According to r2SCAN, interstitial Os diffusion in TaN (P$\bar{6}$m2, No. 187) has a Bader charge on Os at the saddle point of -0.72 e, a transition-state osmium magnetic moment of 0 μB, a defect relaxation volume in the saddle-point configuration of 25.5 Å^3, a shortest Os–N separation in the transition-state geometry of 2.03 angstrom and a shortest Os–Ta separation in the transition-state geometry of 2.34 angstrom. At the r2SCAN level, interstitial Os diffusion in ZrC (Fm$\bar{3}$m, No. 225) shows a QTAIM charge of Os in the ground-state configuration of 0.14 e, a magnetic moment of the osmium atom in the minimum-energy configuration of 0 μB, a ground-state relaxation volume of 25.9 Å^3, a shortest Os-C distance in the lowest-energy state of 1.95 angstrom and a shortest Os-Zr distance in the lowest-energy state of 2.24 angstrom. At the r2SCAN level, Os diffusion via vacancies in ScAl$_3$ (Pm$\bar{3}$m, No. 221) (substitutional on the Al site, paired with V_Al) shows a Bader charge on Os at the saddle point of -3.45 e, a transition-state osmium magnetic moment of 0 μB, a defect relaxation volume in the saddle-point configuration of -0.6 Å^3, a shortest Os–Al separation in the transition-state geometry of 2.45 angstrom and a shortest Os–Sc separation in the transition-state geometry of 2.86 angstrom. According to r2SCAN, an Os$_\text{Sc}$ center in AlSc (Pm$\bar{3}$m, No. 221) has a Bader charge on Os of -4.00 e, a magnetic moment on the Os atom of 0 μB, a relaxation volume of -6.3 Å^3, a d$_{min}$(Os-Al) of 2.58 angstrom and a d$_{min}$(Os-Sc) of 2.78 angstrom.